BeGa2O4 in P2_1/m, compare: mixture; PBEsol against the same mixture relaxed again; PBEsol energy relative to the mixture of competing phases 57 meV atom⁻¹
C14H3F4 in P-6, compare: mixture; PBEsol against the same mixture relaxed again; PBEsol energy relative to the mixture of competing phases 55 meV atom⁻¹
KMoO3 in Pm-3m, compare: mixture; PBEsol against the same mixture relaxed again; PBEsol energy relative to the mixture of competing phases -28 meV atom⁻¹
Li2BaW2O8 in C2/c, compare: mixture; PBEsol against the same mixture relaxed again; PBEsol energy relative to the mixture of competing phases 31 meV atom⁻¹